Simulation summary

We ran DFT-r2SCAN on Ir2 O6 Pt1 (P2/m) (remark: the magnetic order is undecided) and found that its largest atomic moment is 0.25 μB, its magnetisation is 0.00 T, its size of the spin polarisation at Fermi level is 0.00 % and its lead of parallel spins over the best other order is -3 meV per magnetic atom.
We ran r²SCAN+rVV10 on Ag2 As1 In1 (P4/nmm) and found that its density is 8.44 g/cm³, its energy above competing phases is 258 meV/atom, its cohesive energy is 2.93 eV/atom and its states at Fermi level is 0.27 per eV per atom.
When O4 Tc1 Ti1 (P2_1/c) is calculated with DFT-r2SCAN, the volume is 10.7 Å³/atom.
We ran DFT-r2SCAN on Ge1 Nb2 (Pnma) (no spin) and found that its calculated band gap is 0.00 eV. In the lab, Ge1 Nb2 (phase not stated) shows a band gap of 0 eV (a metal, no gap).
When a (101) slab of Br3 C1 Cs4 N1 (Aem2) is calculated with DFT-r2SCAN, the surface energy is 0.16 J/m2.
We ran r²SCAN+rVV10 on Mn2GeTaSe6 (R-3m) (remark: the magnetic order is undecided) and found that its magnetic moment is 0.68 μB/atom.
When Sc2Fe (P-1) is calculated with DFT-r2SCAN (remark: the magnetic order is undecided), the largest atomic moment is 2.31 μB, the magnetisation is 0.00 T, the size of the spin polarisation at Fermi level is 0.00 % and the lead of parallel spins over the best other order is -4 meV per magnetic atom.
When GeRuSiO6 (P1) is calculated with DFT-r2SCAN, the magnetic moment is 0.01 μB/atom.
When Cu1 Ga2 N5 Si2 (Pna2_1) is calculated with DFT-r2SCAN, the formation energy is -0.79 eV/atom.
We ran DFT-r2SCAN on CuIr2O5 (P2/m) and found that its formation energy is -0.85 eV/atom.
When MnCo2B2 (P-3m1) is calculated with DFT-r2SCAN, the magnetic moment is 1.09 μB/atom.
We ran DFT-HSE06 on Mn3 O8 Si1 (C2/m) and found that its volume is 8.8 Å³/atom.
When Cu2 V3 W5 (P-1) is calculated with DFT-r2SCAN, the formation energy is -0.05 eV/atom.
We ran DFT-r2SCAN on In3 Ni1 Pd8 (Fmmm) and found that its formation energy is -0.44 eV/atom.
We ran r²SCAN+rVV10 on MgCN2 (I-42d) and found that its calculated band gap is 4.57 eV.
When Al4TaNb3O16 (P2) is calculated with DFT-r2SCAN, the density is 5.90 g/cm³, the energy above competing phases is 75 meV/atom and the cohesive energy is 6.67 eV/atom.